| Crystal | Case | Theory | Remark | Thermodynamically stable charge state for all Fermi levels in the In0.5Ga0.5As gap [e] |
|---|---|---|---|---|
| As-vacancy defect near the Al2O3–In0.5Ga0.5As(001) (cation-terminated) interface | site 7.9 Å inside In0.5Ga0.5As from interface 1, where the upper (001) face of In0.5Ga0.5As, terminated by cations, meets Al2O3, with 2 Ga and 2 In nearest neighbours | HSE06 hybrid DFT | one site in one model; shallow levels aren't counted | 1 |